rutile SnO$_{2}$, point defect Ag$_{\mathrm{i}}$
functional: G0W0 from r²SCAN + r²SCAN relaxation energies
remark: a lower state may be missing; less sure for a partly filled d or f shell; the host's gap may be too narrow; not converged with the cell's size; not checked against measurements
transition level above valence band (+2/+1): 1.20 eV

oxygen vacancy near the a-HfO$_{2}$/a-Al$_{2}$O$_{3}$ interface, distance to interface 2 = 5.1 Å, in a-Al$_{2}$O$_{3}$, Al coordination number 3, E$_{F}$ − E$_{VBM}$(a-HfO$_{2}$) = 0, μ from the O$_{2}$ molecule
functional: HISS
remark: one site in one model; not converged with the cell's size; a lower structure may be missing; not checked against measurements
formation energy (charge +2): -1.58 eV

IrO$_{2}$ adsorbed on the Ir (111) facet
functional: r²SCAN+rVV10//rev-vdW-DF2
remark: the same calculation in rev-vdW-DF2 missed its lab check
adsorption energy (negative if bound): -4.63 eV
formation energy (against Ir(s), H2O(g) and H2(g)): 2.23 eV

amorphous InGaZnO4 of low density (4.75 g/cm³), O atom (neighbours Ga at 1.96 Å (which has 4 O), In at 2.19 Å (5 O), In at 2.21 Å (5 O), In at 2.25 Å (5 O); 2.71 Å from the defect) at an O vacancy (charge +2; the missing O was bonded to 2 In, 1 Ga and 1 Zn; nearest metals Ga at 2.1 Å, In at 2.2 Å, In at 2.7 Å, Zn at 2.9 Å and Ga at 3.1 Å)
functional: r²SCAN ΔSCF
remark: not checked against measurements; a learned potential made the glass; includes a lasting rearrangement of the glass; without the cell's charged background, about 0.2 eV higher per unit of positive charge
core-level O 1s binding-energy shift (relative to its element's mean in the defect-free film): 1.13 eV